Computed values

PET-OMat-S+D3(BJ) (machine-learned potential) gives BiTeCl (P6₃mc) ((0001) in-plane biaxial strain of +4.5%) an average volume per atom of 33.4 Å³/atom.